formula, symmetry, theory, acoustic-phonon resistivity share ρ_ac/ρ for electrons (nearest 5%) [%], electron transport lifetime τ_tr [fs], "mobility of electrons along the most favourable axis, calculated with full matrix elements [cm²/Vs]", magnitude of the thermoelectric power α for electron doping of 10¹⁸ cm⁻³ within that model [μV K⁻¹], "m*_DOS (electrons, HSE06 bands) [mₑ]", in-plane (basal) mobility of electrons in a uniaxial crystal [cm²/Vs]
BaPr2PdO5, "P4/mbm, tetragonal", "PBEsol, with HSE06's band energies", 0.00, 3, 2, 680, 7.51, 2